Simulation summary

[r2SCAN+U] Cs2CaCrF6 (space group P4/mmm): volume = 17.2 Å³ per atom